Relaxed structures from a DFT study of SiHI2 adsorbed on Ni/Si-terminated NiSi(111) precovered with 1.9 Me-amd per nm²

They can include metastable forms and reference structures, such as a clean host or a free molecule. Learned potentials proposed many of the starting structures, and made any amorphous part.

A slab (C12H28I2N6Ni56Si65), relaxed in rev-vdW-DF2 with the first 68 atoms held:
169
Lattice="12.7812 0 0 -2.3901 12.0786 0 0 0 25" pbc="T T F"
Si 12.391 1.375 6
Si 5.402 4.395 6
Si 11.195 7.415 6
Si 4.207 10.434 6
Ni 7.761 0.351 6.214
Ni 0.773 3.371 6.214
Ni 6.566 6.391 6.214
Ni -0.422 9.41 6.214
Si 2.795 2.331 6.349
Si 8.588 5.351 6.349
Si 1.6 8.37 6.349
Si 7.393 11.39 6.349
Si 8.068 2.721 6.425
Si 1.08 5.741 6.425
Si 6.873 8.76 6.425
Si -0.115 11.78 6.425
Ni 10.09 1.681 6.56
Ni 3.102 4.701 6.56
Ni 8.895 7.721 6.56
Ni 1.907 10.74 6.56
Si 5.46 0.657 6.774
Si 11.253 3.677 6.774
Si 4.265 6.697 6.774
Si 10.058 9.716 6.774
Ni 4.741 2.824 7.511
Ni 10.534 5.844 7.511
Ni 3.546 8.863 7.511
Ni 9.339 11.883 7.511
Ni 1.213 1.257 7.78
Ni 7.007 4.277 7.78
Ni 0.018 7.296 7.78
Ni 5.811 10.316 7.78
Si 7.483 0.404 8.517
Si 0.494 3.424 8.517
Si 6.288 6.443 8.517
Si -0.701 9.463 8.517
Ni 8.646 2.4 8.731
Ni 1.658 5.42 8.731
Ni 7.451 8.439 8.731
Ni 0.463 11.459 8.731
Si 10.668 1.36 8.866
Si 3.16 1.75 8.942
Si 3.68 4.379 8.866
Si 8.953 4.77 8.942
Si 9.473 7.399 8.866
Si 1.965 7.789 8.942
Si 2.485 10.419 8.866
Si 7.758 10.809 8.942
Ni 5.182 0.71 9.077
Ni 10.975 3.73 9.077
Ni 3.987 6.749 9.077
Ni 9.78 9.769 9.077
Si 6.345 2.706 9.291
Si -0.643 5.725 9.291
Si 5.15 8.745 9.291
Si -1.838 11.765 9.291
Ni -0.167 1.853 10.028
Ni 5.627 4.873 10.028
Ni -1.362 7.892 10.028
Ni 4.432 10.912 10.028
Ni 9.087 0.286 10.296
Ni 2.099 3.305 10.296
Ni 7.892 6.325 10.296
Ni 0.903 9.345 10.296
Si 8.368 2.453 11.033
Si 1.38 5.472 11.033
Si 7.173 8.492 11.033
Si 0.185 11.512 11.033
Ni 3.761 1.445 11.245
Ni 8.326 10.487 11.237
Ni 9.496 4.477 11.285
Ni 2.525 7.484 11.277
Si 5.782 0.377 11.399
Si 11.507 3.392 11.4
Si 4.539 6.416 11.408
Si 9.822 6.849 11.439
Si 10.369 9.446 11.407
Si 2.864 9.825 11.438
Si 11.013 0.794 11.485
Si 4.053 3.805 11.457
Ni -0.977 5.747 11.507
Ni 6.061 2.735 11.587
Ni 4.889 8.774 11.573
Ni -2.12 11.799 11.615
Si 1.475 1.686 11.689
Si 7.211 4.754 11.776
Si 6.025 10.809 11.788
Si 0.228 7.746 11.874
Ni 7.704 0.922 12.606
Ni 0.633 3.893 12.604
Ni -0.468 9.933 12.604
Ni 6.416 6.979 12.7
Ni 2.873 5.268 12.834
Ni 8.739 8.393 12.823
Ni 1.796 11.38 12.804
Ni 9.999 2.406 12.93
Si 3.365 1.293 13.614
Si 2.307 7.407 13.641
Si 7.997 10.435 13.628
Ni 11.493 0.433 13.703
Ni 4.424 3.373 13.703
Si 9.135 4.413 13.687
Si -0.397 5.591 13.721
Ni 10.286 6.478 13.662
Ni 3.42 9.455 13.666
Ni 1.056 1.406 13.812
Si 4.804 5.702 13.884
Si 6.416 2.349 13.973
Ni 6.792 4.619 13.95
Si 10.698 8.841 13.959
Ni 5.648 10.718 14.025
Si -1.84 11.29 14.035
Si 3.707 11.882 13.953
Si 12.004 2.728 14.071
Si 5.452 8.461 14.147
Si 9.326 0.609 14.241
Si 2.158 3.439 14.214
Si 8.053 6.655 14.231
Ni -0.01 7.804 14.192
Si 1.218 9.74 14.239
N 12.146 3.175 15.888
H 1.624 12.052 15.868
H 10.059 3.022 15.96
N 1.68 3.705 15.979
N 7.776 7.058 16.001
N 5.582 7.922 15.969
N 1.037 10.052 16.022
H 3.725 8.866 16.142
H 3.608 4.492 16.183
H 9.838 6.901 16.221
N 0.108 7.951 16.184
Si 5.981 11.556 16.189
H -0.791 6.079 16.382
C 0.495 3.417 16.571
C 6.612 7.366 16.613
C 10.906 2.98 16.656
C 4.35 8.177 16.731
C 1.458 11.304 16.653
C 2.812 4.102 16.834
C 0.596 9.016 16.784
C 8.945 6.788 16.852
H 3.771 7.246 16.874
C -0.271 6.814 17.01
H 5.139 10.711 17.098
H 10.879 1.998 17.155
H 2.404 11.2 17.213
I 7.327 1.674 17.27
H 8.942 5.76 17.254
H 0.673 11.695 17.32
H 3.237 3.25 17.39
H 10.769 3.776 17.404
H 0.618 6.318 17.442
I 8.185 10.915 17.435
H 2.521 4.895 17.541
H 9.006 7.521 17.67
H 4.564 8.642 17.703
H -0.941 7.102 17.84
C 0.432 3.327 18.075
C 6.461 7.034 18.075
H 5.459 6.63 18.269
C 0.697 9.092 18.285
H -0.18 2.464 18.37
H 7.193 6.287 18.393
H 1.424 3.207 18.518
H -0.034 4.222 18.52
H 1.322 9.924 18.62
H 6.589 7.936 18.696
H 1.121 8.16 18.686
H -0.303 9.212 18.733

A slab (C12H28I2N6Ni56Si65), relaxed in rev-vdW-DF2 with the first 68 atoms held:
169
Lattice="12.7812 0 0 -2.3901 12.0786 0 0 0 25" pbc="T T F"
Si 12.391 1.375 6
Si 5.402 4.395 6
Si 11.195 7.415 6
Si 4.207 10.434 6
Ni 7.761 0.351 6.214
Ni 0.773 3.371 6.214
Ni 6.566 6.391 6.214
Ni -0.422 9.41 6.214
Si 2.795 2.331 6.349
Si 8.588 5.351 6.349
Si 1.6 8.37 6.349
Si 7.393 11.39 6.349
Si 8.068 2.721 6.425
Si 1.08 5.741 6.425
Si 6.873 8.76 6.425
Si -0.115 11.78 6.425
Ni 10.09 1.681 6.56
Ni 3.102 4.701 6.56
Ni 8.895 7.721 6.56
Ni 1.907 10.74 6.56
Si 5.46 0.657 6.774
Si 11.253 3.677 6.774
Si 4.265 6.697 6.774
Si 10.058 9.716 6.774
Ni 4.741 2.824 7.511
Ni 10.534 5.844 7.511
Ni 3.546 8.863 7.511
Ni 9.339 11.883 7.511
Ni 1.213 1.257 7.78
Ni 7.007 4.277 7.78
Ni 0.018 7.296 7.78
Ni 5.811 10.316 7.78
Si 7.483 0.404 8.517
Si 0.494 3.424 8.517
Si 6.288 6.443 8.517
Si -0.701 9.463 8.517
Ni 8.646 2.4 8.731
Ni 1.658 5.42 8.731
Ni 7.451 8.439 8.731
Ni 0.463 11.459 8.731
Si 10.668 1.36 8.866
Si 3.16 1.75 8.942
Si 3.68 4.379 8.866
Si 8.953 4.77 8.942
Si 9.473 7.399 8.866
Si 1.965 7.789 8.942
Si 2.485 10.419 8.866
Si 7.758 10.809 8.942
Ni 5.182 0.71 9.077
Ni 10.975 3.73 9.077
Ni 3.987 6.749 9.077
Ni 9.78 9.769 9.077
Si 6.345 2.706 9.291
Si -0.643 5.725 9.291
Si 5.15 8.745 9.291
Si -1.838 11.765 9.291
Ni -0.167 1.853 10.028
Ni 5.627 4.873 10.028
Ni -1.362 7.892 10.028
Ni 4.432 10.912 10.028
Ni 9.087 0.286 10.296
Ni 2.099 3.305 10.296
Ni 7.892 6.325 10.296
Ni 0.903 9.345 10.296
Si 8.368 2.453 11.033
Si 1.38 5.472 11.033
Si 7.173 8.492 11.033
Si 0.185 11.512 11.033
Ni 3.749 1.451 11.232
Ni 9.533 4.469 11.25
Ni 8.312 10.482 11.243
Ni 2.504 7.478 11.262
Si 5.767 0.386 11.388
Si 11.541 3.392 11.398
Si 4.503 6.392 11.426
Si 10.341 9.43 11.416
Si 2.839 9.848 11.428
Si 11.024 0.78 11.472
Si 4.022 3.823 11.502
Ni -0.971 5.744 11.509
Si 9.827 6.838 11.458
Ni 4.828 8.755 11.513
Ni 6.05 2.755 11.606
Ni -2.116 11.791 11.615
Si 1.466 1.696 11.696
Si 7.264 4.712 11.704
Si 6.013 10.786 11.827
Si 0.212 7.751 11.878
Ni 7.699 0.898 12.567
Ni 0.648 3.927 12.642
Ni 6.414 6.918 12.624
Ni -0.492 9.934 12.601
Ni 1.77 11.402 12.802
Ni 10.021 2.384 12.9
Ni 8.703 8.333 12.855
Ni 2.975 5.364 12.971
Si 3.378 1.336 13.604
Si 9.164 4.364 13.646
Si 2.246 7.451 13.626
Ni 3.365 9.501 13.64
Si 8.03 10.404 13.64
Ni 11.513 0.422 13.706
Si -0.43 5.61 13.734
Ni 10.235 6.447 13.707
Si 5.443 8.632 13.737
Ni 1.066 1.401 13.816
Ni 4.423 3.427 13.767
Ni 6.819 4.447 13.829
Si 3.692 11.885 13.94
Si 6.309 2.246 14.001
Si 10.659 8.827 13.955
Si -1.821 11.279 14.043
Si 12.011 2.719 14.06
Si 4.972 5.728 14.096
Si 9.356 0.613 14.156
Si 2.167 3.456 14.241
Si 7.949 6.478 14.211
Ni -0.049 7.818 14.198
Si 1.175 9.76 14.247
Ni 5.688 10.827 14.164
N 5.087 6.443 15.839
H 10.035 2.871 15.886
N 12.104 3.202 15.874
H 1.623 12.051 15.879
N 1.684 3.47 16.035
H 3.041 6.034 15.983
N 7.444 6.77 15.956
N 0.964 10.074 16.022
N 0.022 7.979 16.192
H 3.753 3.264 16.319
H -0.939 6.138 16.347
H 9.497 6.663 16.297
Si 5.733 11.226 16.347
C 3.805 6.588 16.544
C 6.203 6.831 16.49
C 10.827 3.119 16.603
C 0.445 3.381 16.585
H 3.487 7.646 16.576
C 1.412 11.31 16.66
C 8.6 6.984 16.847
C 0.49 9.054 16.788
C 2.842 3.294 16.936
C -0.448 6.865 17.007
H 10.562 4.085 17.064
H 8.726 8.048 17.105
H 2.335 11.171 17.249
I 7.309 1.444 17.27
H 4.908 10.363 17.276
H 0.626 11.728 17.311
H 10.842 2.33 17.369
H 2.775 2.344 17.491
H 0.39 6.348 17.512
H 3.857 6.187 17.566
I 8.004 10.99 17.572
H 2.946 4.123 17.651
H 8.517 6.378 17.763
H -1.179 7.181 17.772
C 6.062 7.362 17.893
H 5.165 7.986 17.981
C 0.328 3.423 18.087
H 6.916 7.984 18.176
C 0.537 9.213 18.285
H -0.586 3.94 18.399
H 0.272 2.396 18.489
H 1.18 3.923 18.555
H 5.973 6.537 18.62
H 1.496 9.647 18.6
H -0.257 9.9 18.619
H 0.401 8.26 18.803

A slab (C12H28I2N6Ni56Si65), relaxed in rev-vdW-DF2 with the first 68 atoms held:
169
Lattice="12.7812 0 0 -2.3901 12.0786 0 0 0 25" pbc="T T F"
Si 12.391 1.375 6
Si 5.402 4.395 6
Si 11.195 7.415 6
Si 4.207 10.434 6
Ni 7.761 0.351 6.214
Ni 0.773 3.371 6.214
Ni 6.566 6.391 6.214
Ni -0.422 9.41 6.214
Si 2.795 2.331 6.349
Si 8.588 5.351 6.349
Si 1.6 8.37 6.349
Si 7.393 11.39 6.349
Si 8.068 2.721 6.425
Si 1.08 5.741 6.425
Si 6.873 8.76 6.425
Si -0.115 11.78 6.425
Ni 10.09 1.681 6.56
Ni 3.102 4.701 6.56
Ni 8.895 7.721 6.56
Ni 1.907 10.74 6.56
Si 5.46 0.657 6.774
Si 11.253 3.677 6.774
Si 4.265 6.697 6.774
Si 10.058 9.716 6.774
Ni 4.741 2.824 7.511
Ni 10.534 5.844 7.511
Ni 3.546 8.863 7.511
Ni 9.339 11.883 7.511
Ni 1.213 1.257 7.78
Ni 7.007 4.277 7.78
Ni 0.018 7.296 7.78
Ni 5.811 10.316 7.78
Si 7.483 0.404 8.517
Si 0.494 3.424 8.517
Si 6.288 6.443 8.517
Si -0.701 9.463 8.517
Ni 8.646 2.4 8.731
Ni 1.658 5.42 8.731
Ni 7.451 8.439 8.731
Ni 0.463 11.459 8.731
Si 10.668 1.36 8.866
Si 3.16 1.75 8.942
Si 3.68 4.379 8.866
Si 8.953 4.77 8.942
Si 9.473 7.399 8.866
Si 1.965 7.789 8.942
Si 2.485 10.419 8.866
Si 7.758 10.809 8.942
Ni 5.182 0.71 9.077
Ni 10.975 3.73 9.077
Ni 3.987 6.749 9.077
Ni 9.78 9.769 9.077
Si 6.345 2.706 9.291
Si -0.643 5.725 9.291
Si 5.15 8.745 9.291
Si -1.838 11.765 9.291
Ni -0.167 1.853 10.028
Ni 5.627 4.873 10.028
Ni -1.362 7.892 10.028
Ni 4.432 10.912 10.028
Ni 9.087 0.286 10.296
Ni 2.099 3.305 10.296
Ni 7.892 6.325 10.296
Ni 0.903 9.345 10.296
Si 8.368 2.453 11.033
Si 1.38 5.472 11.033
Si 7.173 8.492 11.033
Si 0.185 11.512 11.033
Ni 3.726 1.456 11.258
Ni 9.521 4.462 11.291
Ni 2.538 7.494 11.316
Ni 8.313 10.503 11.258
Si 5.768 0.387 11.423
Si 11.037 0.784 11.423
Si 11.553 3.402 11.412
Si 4.039 3.811 11.444
Si 4.568 6.402 11.405
Si 9.856 6.817 11.441
Si 10.379 9.448 11.412
Si 2.851 9.863 11.372
Ni 6.043 2.716 11.54
Ni 4.862 8.75 11.536
Ni -0.915 5.74 11.56
Ni -2.11 11.799 11.578
Si 1.428 1.736 11.774
Si 0.225 7.769 11.767
Si 7.23 4.731 11.861
Si 6.002 10.784 11.875
Ni 6.537 6.919 12.568
Ni -0.477 9.976 12.61
Ni 0.663 3.972 12.705
Ni 7.581 0.885 12.825
Ni 9.898 2.285 12.833
Ni 2.95 5.363 12.846
Ni 8.786 8.391 12.789
Ni 1.762 11.4 12.766
Ni 3.352 9.408 13.53
Ni 11.531 0.393 13.611
Si 3.396 1.37 13.638
Si 8.019 10.402 13.619
Ni 4.509 3.467 13.665
Si 9.308 4.383 13.674
Ni 10.471 6.452 13.666
Si 2.152 7.392 13.693
Si 6.6 2.644 13.802
Si 11.865 2.692 13.874
Si 5.326 8.414 13.858
Ni 1.065 1.608 13.966
Si 4.883 5.898 13.953
Ni -0.114 7.789 13.965
Si 10.69 8.89 14.029
Si -1.692 11.426 13.965
Si -0.21 5.534 14.117
Si 3.54 11.651 14.118
Si 2.295 3.619 14.246
Ni 6.921 4.851 14.216
Si 8.285 6.678 14.155
Si 1.226 9.719 14.219
Ni 5.667 10.705 14.174
Si 9.368 0.535 14.274
N 2.917 11.949 15.871
N 2.044 4.029 16.022
N -0.067 5.08 15.966
N 1.207 10.297 15.967
N 9.368 0.638 16.086
H 6.918 1.199 16.072
H 10.243 2.531 16.102
H 10.965 6.218 16.109
H 4.068 3.586 16.241
N 5.71 10.787 16.172
Si 6.681 5.448 16.341
H 0.008 8.631 16.348
H 4.177 9.378 16.319
C 1.9 11.33 16.493
C 6.011 0.92 16.619
C 0.918 4.464 16.624
H 5.401 1.829 16.715
C 10.153 1.664 16.771
C 11.57 5.566 16.753
C 0.265 9.582 16.841
C 6.436 11.687 16.798
C 3.172 3.633 16.878
I 8.201 7.61 16.89
H 11.174 1.314 17.009
H 5.446 6.053 16.967
C 4.971 9.797 16.953
H -0.679 10.139 16.977
H 10.919 4.742 17.09
H 3.022 2.635 17.325
H 5.618 8.962 17.271
H 6.31 0.579 17.621
H -0.884 6.154 17.625
H 9.647 2.009 17.684
H 3.355 4.372 17.671
H 0.713 9.358 17.82
H 4.501 10.241 17.848
C 1.499 11.795 17.872
H 4.164 0.761 18.042
H 0.416 11.697 18.011
C 0.76 4.225 18.105
H -0.284 3.995 18.347
C 6.699 11.634 18.28
H 1.383 3.392 18.444
I 7.259 3.924 18.356
H 7.756 11.856 18.482
H 1.042 5.119 18.686
H 6.475 10.645 18.689
H 1.992 11.191 18.652
H 8.49 0.307 18.821

A slab (C12H28I2N6Ni56Si65), relaxed in rev-vdW-DF2 with the first 68 atoms held:
169
Lattice="12.7812 0 0 -2.3901 12.0786 0 0 0 25" pbc="T T F"
Si 12.391 1.375 6
Si 5.402 4.395 6
Si 11.195 7.415 6
Si 4.207 10.434 6
Ni 7.761 0.351 6.214
Ni 0.773 3.371 6.214
Ni 6.566 6.391 6.214
Ni -0.422 9.41 6.214
Si 2.795 2.331 6.349
Si 8.588 5.351 6.349
Si 1.6 8.37 6.349
Si 7.393 11.39 6.349
Si 8.068 2.721 6.425
Si 1.08 5.741 6.425
Si 6.873 8.76 6.425
Si -0.115 11.78 6.425
Ni 10.09 1.681 6.56
Ni 3.102 4.701 6.56
Ni 8.895 7.721 6.56
Ni 1.907 10.74 6.56
Si 5.46 0.657 6.774
Si 11.253 3.677 6.774
Si 4.265 6.697 6.774
Si 10.058 9.716 6.774
Ni 4.741 2.824 7.511
Ni 10.534 5.844 7.511
Ni 3.546 8.863 7.511
Ni 9.339 11.883 7.511
Ni 1.213 1.257 7.78
Ni 7.007 4.277 7.78
Ni 0.018 7.296 7.78
Ni 5.811 10.316 7.78
Si 7.483 0.404 8.517
Si 0.494 3.424 8.517
Si 6.288 6.443 8.517
Si -0.701 9.463 8.517
Ni 8.646 2.4 8.731
Ni 1.658 5.42 8.731
Ni 7.451 8.439 8.731
Ni 0.463 11.459 8.731
Si 10.668 1.36 8.866
Si 3.16 1.75 8.942
Si 3.68 4.379 8.866
Si 8.953 4.77 8.942
Si 9.473 7.399 8.866
Si 1.965 7.789 8.942
Si 2.485 10.419 8.866
Si 7.758 10.809 8.942
Ni 5.182 0.71 9.077
Ni 10.975 3.73 9.077
Ni 3.987 6.749 9.077
Ni 9.78 9.769 9.077
Si 6.345 2.706 9.291
Si -0.643 5.725 9.291
Si 5.15 8.745 9.291
Si -1.838 11.765 9.291
Ni -0.167 1.853 10.028
Ni 5.627 4.873 10.028
Ni -1.362 7.892 10.028
Ni 4.432 10.912 10.028
Ni 9.087 0.286 10.296
Ni 2.099 3.305 10.296
Ni 7.892 6.325 10.296
Ni 0.903 9.345 10.296
Si 8.368 2.453 11.033
Si 1.38 5.472 11.033
Si 7.173 8.492 11.033
Si 0.185 11.512 11.033
Ni 3.748 1.451 11.232
Ni 9.533 4.469 11.249
Ni 8.312 10.482 11.242
Ni 2.504 7.478 11.263
Si 5.767 0.386 11.388
Si 11.541 3.393 11.398
Si 4.503 6.392 11.426
Si 10.341 9.43 11.415
Si 2.839 9.848 11.428
Si 11.024 0.78 11.472
Si 4.022 3.823 11.502
Ni -0.971 5.744 11.509
Si 9.827 6.838 11.459
Ni 4.828 8.755 11.513
Ni 6.05 2.754 11.606
Ni -2.117 11.791 11.615
Si 1.466 1.697 11.696
Si 7.264 4.712 11.704
Si 6.013 10.787 11.827
Si 0.212 7.751 11.879
Ni 7.699 0.898 12.567
Ni 0.647 3.928 12.642
Ni 6.414 6.918 12.623
Ni -0.492 9.934 12.601
Ni 1.77 11.402 12.802
Ni 10.021 2.384 12.9
Ni 8.703 8.333 12.854
Ni 2.974 5.364 12.971
Si 3.377 1.336 13.603
Si 9.164 4.364 13.646
Si 2.246 7.452 13.627
Ni 3.365 9.501 13.641
Si 8.03 10.404 13.64
Ni 11.512 0.422 13.706
Si -0.43 5.612 13.735
Ni 10.235 6.448 13.707
Si 5.443 8.631 13.737
Ni 1.065 1.402 13.817
Ni 4.422 3.428 13.767
Ni 6.819 4.447 13.829
Si 3.692 11.885 13.94
Si 6.307 2.246 14
Si 10.658 8.828 13.954
Si -1.821 11.28 14.042
Si 12.01 2.719 14.06
Si 4.972 5.729 14.096
Si 9.356 0.613 14.156
Si 2.167 3.457 14.241
Si 7.948 6.478 14.211
Ni -0.049 7.82 14.199
Si 1.174 9.761 14.247
Ni 5.689 10.827 14.164
N 5.086 6.442 15.839
H 10.032 2.874 15.885
N 12.101 3.205 15.873
H 1.631 12.053 15.875
N 1.682 3.471 16.035
H 3.04 6.03 15.984
N 7.443 6.768 15.956
N 0.959 10.08 16.021
N 0.014 7.987 16.193
H 3.751 3.261 16.321
H -0.939 6.142 16.349
H 9.496 6.657 16.299
Si 5.735 11.224 16.348
C 3.805 6.585 16.545
C 6.202 6.831 16.49
C 10.824 3.124 16.601
C 0.443 3.384 16.585
H 3.485 7.643 16.577
C 1.408 11.316 16.657
C 8.599 6.981 16.848
C 0.476 9.065 16.787
C 2.839 3.293 16.938
C -0.463 6.878 17.01
H 10.559 4.091 17.06
H 8.727 8.046 17.103
I 7.307 1.441 17.271
H 4.912 10.359 17.277
H 2.326 11.175 17.254
H 0.619 11.742 17.299
H 10.839 2.337 17.369
H 2.77 2.343 17.491
H 0.368 6.371 17.535
H 3.858 6.184 17.567
I 8.008 10.992 17.57
H 2.945 4.121 17.652
H 8.514 6.378 17.764
H -1.209 7.197 17.759
C 6.062 7.362 17.892
H 5.163 7.983 17.982
C 0.323 3.433 18.086
H 6.914 7.987 18.173
C 0.504 9.235 18.283
H -0.589 3.954 18.394
H 0.263 2.407 18.492
H 1.177 3.931 18.554
H 5.977 6.537 18.621
H 1.459 9.669 18.609
H -0.293 9.927 18.602
H 0.358 8.287 18.807

A slab (C12H27N6Ni56Si64), relaxed in rev-vdW-DF2 with the first 68 atoms held:
165
Lattice="12.7812 0 0 -2.3901 12.0786 0 0 0 25" pbc="T T F"
Si 12.391 1.375 6
Si 5.402 4.395 6
Si 11.195 7.415 6
Si 4.207 10.434 6
Ni 7.761 0.351 6.214
Ni 0.773 3.371 6.214
Ni 6.566 6.391 6.214
Ni -0.422 9.41 6.214
Si 2.795 2.331 6.349
Si 8.588 5.351 6.349
Si 1.6 8.37 6.349
Si 7.393 11.39 6.349
Si 8.068 2.721 6.425
Si 1.08 5.741 6.425
Si 6.873 8.76 6.425
Si -0.115 11.78 6.425
Ni 10.09 1.681 6.56
Ni 3.102 4.701 6.56
Ni 8.895 7.721 6.56
Ni 1.907 10.74 6.56
Si 5.46 0.657 6.774
Si 11.253 3.677 6.774
Si 4.265 6.697 6.774
Si 10.058 9.716 6.774
Ni 4.741 2.824 7.511
Ni 10.534 5.844 7.511
Ni 3.546 8.863 7.511
Ni 9.339 11.883 7.511
Ni 1.213 1.257 7.78
Ni 7.007 4.277 7.78
Ni 0.018 7.296 7.78
Ni 5.811 10.316 7.78
Si 7.483 0.404 8.517
Si 0.494 3.424 8.517
Si 6.288 6.443 8.517
Si -0.701 9.463 8.517
Ni 8.646 2.4 8.731
Ni 1.658 5.42 8.731
Ni 7.451 8.439 8.731
Ni 0.463 11.459 8.731
Si 10.668 1.36 8.866
Si 3.16 1.75 8.942
Si 3.68 4.379 8.866
Si 8.953 4.77 8.942
Si 9.473 7.399 8.866
Si 1.965 7.789 8.942
Si 2.485 10.419 8.866
Si 7.758 10.809 8.942
Ni 5.182 0.71 9.077
Ni 10.975 3.73 9.077
Ni 3.987 6.749 9.077
Ni 9.78 9.769 9.077
Si 6.345 2.706 9.291
Si -0.643 5.725 9.291
Si 5.15 8.745 9.291
Si -1.838 11.765 9.291
Ni -0.167 1.853 10.028
Ni 5.627 4.873 10.028
Ni -1.362 7.892 10.028
Ni 4.432 10.912 10.028
Ni 9.087 0.286 10.296
Ni 2.099 3.305 10.296
Ni 7.892 6.325 10.296
Ni 0.903 9.345 10.296
Si 8.368 2.453 11.033
Si 1.38 5.472 11.033
Si 7.173 8.492 11.033
Si 0.185 11.512 11.033
Ni 3.756 1.445 11.24
Ni 8.332 10.476 11.227
Ni 9.495 4.477 11.284
Ni 2.524 7.481 11.273
Si 5.775 0.377 11.399
Si 11.495 3.382 11.404
Si 4.541 6.415 11.412
Si 9.824 6.846 11.439
Si 10.371 9.444 11.405
Si 11.002 0.78 11.51
Si 4.048 3.81 11.456
Ni -0.976 5.745 11.506
Si 2.864 9.825 11.455
Ni 6.055 2.743 11.593
Ni 4.881 8.767 11.566
Ni -2.119 11.8 11.607
Si 1.476 1.686 11.695
Si 7.209 4.755 11.777
Si 6.036 10.797 11.774
Si 0.232 7.747 11.875
Ni 7.707 0.911 12.544
Ni 0.626 3.897 12.598
Ni -0.473 9.937 12.613
Ni 6.423 6.977 12.697
Ni 2.88 5.285 12.835
Ni 8.737 8.385 12.831
Ni 1.804 11.396 12.807
Ni 9.985 2.375 12.951
Si 3.355 1.3 13.615
Si 2.335 7.437 13.645
Si 7.993 10.442 13.619
Ni 11.482 0.438 13.734
Ni 4.414 3.382 13.7
Si 9.141 4.396 13.68
Si -0.382 5.605 13.714
Ni 10.291 6.467 13.659
Ni 3.448 9.497 13.696
Ni 1.05 1.423 13.821
Si 4.817 5.711 13.893
Si 10.694 8.831 13.95
Si 6.395 2.317 13.963
Ni 6.792 4.591 13.955
Ni 5.681 10.751 13.961
Si -1.84 11.304 14.028
Si 3.74 11.902 14.002
Si 11.995 2.733 14.063
Si 5.512 8.507 14.115
Si 2.151 3.454 14.208
Si 8.058 6.623 14.215
Ni 0 7.816 14.19
Si 1.231 9.754 14.234
Si 9.279 0.562 14.284
H 1.638 12.061 15.847
N 12.134 3.201 15.885
H 10.063 2.918 15.958
N 1.655 3.783 15.966
N 7.777 6.979 16.005
N 5.675 8.052 15.965
N 1.017 10.078 16.021
H 3.568 4.608 16.131
H 3.954 9.223 16.127
H 9.785 6.494 16.231
N 0.095 7.974 16.183
H -0.746 6.079 16.374
C 0.474 3.498 16.564
C 6.649 7.407 16.609
C 1.401 11.342 16.642
C 10.907 2.966 16.659
C 2.767 4.265 16.8
C 4.532 8.531 16.757
C 0.555 9.052 16.782
C 8.883 6.523 16.858
C -0.301 6.851 17.015
H 3.861 7.701 17.041
H 10.942 2.011 17.207
H 0.572 11.765 17.233
H 8.715 5.505 17.253
H 2.3 11.244 17.277
H 3.192 3.47 17.435
H 10.718 3.787 17.367
H 2.457 5.116 17.43
H 0.568 6.404 17.533
H 9.058 7.222 17.689
H 4.863 9.073 17.656
H -1.043 7.136 17.784
C 0.399 3.468 18.071
C 6.473 7.113 18.079
H 5.422 6.896 18.3
C 0.596 9.145 18.286
H -0.079 2.533 18.396
H 7.07 6.249 18.386
H 1.385 3.526 18.535
H -0.214 4.294 18.465
H 1.107 10.043 18.639
H 6.77 7.974 18.7
H 1.111 8.266 18.705
H -0.425 9.144 18.7
